Calculated properties

amorphous In-Ga-Zn oxide (In:Ga:Zn = 10:1:1), defect-free | HSE06 ΔSCF on r²SCAN geometries (remark: such values missed their lab check; a learned potential made the glass) | change in the mean binding-energy difference O 1s less Ga 2p (relative to crystalline β-Ga2O3, mean over 4 quenched samples): -0.43 eV | change in the mean binding-energy difference O 1s less Ga 2p (relative to crystalline β-Ga2O3, lowest of 4 quenched samples): -0.54 eV | change in the mean binding-energy difference O 1s less Ga 2p (relative to crystalline β-Ga2O3, highest of 4 quenched samples): -0.32 eV | run-to-run scatter (1σ, 4 melt-quench runs) of the change in average ΔE$_B$(O 1s − Ga 2p): 0.09 eV | change in the mean binding-energy difference O 1s less In 3d (relative to crystalline In2O3, mean over 4 quenched samples): -0.12 eV | change in the mean binding-energy difference O 1s less In 3d (relative to crystalline In2O3, lowest of 4 quenched samples): -0.18 eV
a-InGaZnO$_4$ cooled at a rate of 270 × 10¹² K/s, defect-free | HSE06 ΔSCF on r²SCAN geometries (remark: such values missed their lab check; a learned potential made the glass) | change in the mean binding-energy difference O 1s less Ga 2p (relative to crystalline β-Ga2O3, mean over 8 quenched samples): -0.37 eV | change in the mean binding-energy difference O 1s less Ga 2p (relative to crystalline β-Ga2O3, lowest of 8 quenched samples): -0.52 eV | change in the mean binding-energy difference O 1s less Ga 2p (relative to crystalline β-Ga2O3, highest of 8 quenched samples): -0.27 eV | run-to-run scatter (1σ, 8 melt-quench runs) of the change in average ΔE$_B$(O 1s − Ga 2p): 0.08 eV | change in the mean binding-energy difference O 1s less In 3d (relative to crystalline In2O3, mean over 8 quenched samples): 0.07 eV | change in the mean binding-energy difference O 1s less In 3d (relative to crystalline In2O3, lowest of 8 quenched samples): -0.03 eV